silicon carbide [#186], substitutional P on the C site at the Si core of the basal 90° Shockley partial dislocation, 4H polytype, Burgers vector 1/3⟨1-100⟩, line along ⟨11-20⟩, glide plane (0001), core structure: glide set, with the double-period reconstruction, one defect per 12.3 Å of line
functional: HSE06 on r2SCAN geometries
remark: not checked against measurements
equilibrium charge state q at the dislocation core for EF = E_VBM + Eg/2: 1 e
thermodynamically stable defect charge state in bulk, midgap Fermi level: 1 e

single interstitial Ge atom in a-TiO2, Fermi energy at midgap
functional: r²SCAN
remark: not checked against measurements; a learned potential made the glass
equilibrium charge state: 4 e

GaAs [F-43m], Ni on Ga's site at the As core of the Lomer edge dislocation, Burgers vector 1/2⟨110⟩, line along ⟨110⟩, glide plane (001), core structure: 5/7 ring, one defect per 16.0 Å of line
functional: HSE06 on r2SCAN geometries
remark: not checked against measurements; the crystal between the cell's cores is strongly sheared
lowest-formation-energy charge state in the dislocation core, EF − EV = 47% of Eg: -1 e
lowest-formation-energy charge state in the bulk crystal, EF − EV = 47% of Eg: -1 e
0/-1 charge-state transition energy in the bulk crystal, away from the dislocation, referenced to the bulk valence band edge: 0.11 eV
-1/-2 charge-state transition energy in the bulk crystal, away from the dislocation, referenced to the bulk valence band edge: 1.26 eV